Task: estimate the HSE06 on r2SCAN geometries result for an H atom (of a hydroxyl; nearest O at 0.964 and 3.01 Å; its O has Ga at 1.88 Å (which has 3 O), In at 2.21 Å (6 O)) at an O vacancy holding two H (charge +2; as one H on metal and a hydroxyl; the missing O was bonded to 1 In, 1 Ga and 1 Zn; nearest metals Ga at 1.8 Å, In at 2.1 Å, Zn at 2.6 Å, Ga at 3.1 Å and Zn at 3.8 Å) in amorphous InGaZnO4 of low density (4.75 g/cm³) (remark: such values missed their lab check, which had only other elements; a learned potential made the glass).
Answer: C_Q (e²qQ/h) of ²H 0.307 MHz and η (EFG) 0.08

Task: estimate the LAK on r2SCAN geometries result for an H atom (of a hydroxyl; nearest O at 0.988 and 1.84 Å; its O has Ga at 1.91 Å (which has 4 O), Zn at 1.92 Å (4 O)) at interstitial H (charge +1; as a hydroxyl; nearest metals Zn at 2.2 Å, Ga at 2.5 Å, Ga at 2.8 Å, Zn at 2.8 Å and In at 3.0 Å) in amorphous indium gallium zinc oxide with an atomic ratio of In:Ga:Zn = 3:1:2 (remark: such values missed their lab check, which had only other elements; a learned potential made the glass).
Answer: C_Q (e²qQ/h) of ²H 0.228 MHz and η (EFG) 0.04

Task: estimate the LAK on r2SCAN geometries result for an H atom (neighbours Ga at 1.57 Å (which has 4 O); nearest O at 2.27 and 2.41 Å) at interstitial H (charge -1; as H on metal; nearest metals Ga at 1.6 Å, Ga at 2.3 Å, Ga at 2.6 Å, Ga at 2.7 Å and Ga at 3.1 Å) in Ga₂O₃ with an amorphous structure (remark: such values missed their lab check, which had only other elements; a learned potential made the glass; usually not the lowest form at this charge; includes a lasting rearrangement of the glass).
Answer: C_Q (e²qQ/h) of ²H 0.073 MHz and η (EFG) 0.18

Q: What does LAK on r2SCAN geometries give for an H atom (of a hydroxyl; nearest O at 0.970 and 2.19 Å; its O has Zn at 2.04 Å (which has 5 O), Zn at 2.10 Å (4 O), In at 2.32 Å (6 O)) at interstitial H (charge +1; as a hydroxyl; nearest metals Zn at 2.4 Å, Zn at 2.4 Å, Zn at 2.4 Å, In at 2.5 Å and In at 2.7 Å) in amorphous In-Zn oxide (In:Zn = 1:3) (remark: such values missed their lab check, which had only other elements; a learned potential made the glass)?
A: The C_Q (e²qQ/h) of ²H is 0.283 MHz and the η (EFG) is 0.04.

Task: estimate the HSE06 on r2SCAN geometries result for an H atom (neighbours In at 1.77 Å (which has 4 O); nearest O at 2.58 and 2.85 Å) at interstitial H (charge -1; as H on metal; nearest metals In at 1.8 Å, Ga at 2.7 Å, In at 2.8 Å, Ga at 2.9 Å and Ga at 3.1 Å) in amorphous InGaO_x (In/Ga = 1/1) (remark: such values missed their lab check, which had only other elements; a learned potential made the glass; usually not the lowest form at this charge).
Answer: C_Q (e²qQ/h) of ²H 0.053 MHz and η (EFG) 0.05

Q: What does HSE06 on r2SCAN geometries give for an H atom (neighbours Zn at 1.71 Å (which has 3 O), Zn at 1.72 Å (2 O); nearest O at 2.68 and 2.86 Å) at an O vacancy holding two H (charge 0; as two H on metals; the missing O was bonded to 1 Ga and 3 Zn; nearest metals Zn at 1.6 Å, Ga at 1.9 Å, Zn at 1.9 Å, Zn at 3.0 Å and Zn at 3.2 Å) in amorphous GaZnO_x (Ga/Zn = 1/2) (remark: such values missed their lab check, which had only other elements; a learned potential made the glass)?
A: The C_Q (e²qQ/h) of ²H is 0.044 MHz and the η (EFG) is 0.77.

Task: estimate the r2SCAN result for an H atom (neighbours Ga at 1.58 Å (which has 3 O), In at 2.41 Å (5 O); nearest O at 2.64 and 2.73 Å) at an O vacancy holding one H (charge +1; as H on metal; the missing O was bonded to 1 In, 1 Ga and 1 Zn; nearest metals Ga at 2.0 Å, Zn at 2.0 Å, In at 2.2 Å, In at 3.2 Å and In at 3.3 Å) in amorphous In-Ga-Zn oxide (In:Ga:Zn = 4:2:3) (remark: such values missed their lab check, which had only other elements; a learned potential made the glass; includes a lasting rearrangement of the glass).
Answer: C_Q (e²qQ/h) of ²H 0.072 MHz and η (EFG) 0.09

Task: estimate the LAK on r2SCAN geometries result for an H atom (neighbours Ga at 1.64 Å (which has 4 O), In at 2.34 Å (2 O); nearest O at 2.60 and 2.64 Å) at an O vacancy holding one H (charge -1; as H on metal; the missing O was bonded to 1 In, 1 Ga and 1 Zn; nearest metals In at 2.2 Å, In at 2.6 Å, Ga at 3.3 Å, Zn at 3.6 Å and Ga at 3.8 Å) in amorphous indium gallium zinc oxide with an atomic ratio of In:Ga:Zn = 2:1:1 (remark: such values missed their lab check, which had only other elements; a learned potential made the glass; it may ionize in a larger cell; metals trap two of the electrons, and in HSE06 such forms are almost never as stable as charge +1; includes a lasting rearrangement of the glass).
Answer: C_Q (e²qQ/h) of ²H 0.062 MHz and η (EFG) 0.13